First-principles data

At the rev-vdW-DF2 level, the reaction CH* → C* + H* on Al-terminated γ-TiAl(110) precovered with 15.3 Al per nm² (1.37 nm² cell) (remark: not checked against measurements) shows a ΔrE for separately adsorbed species of -0.26 eV.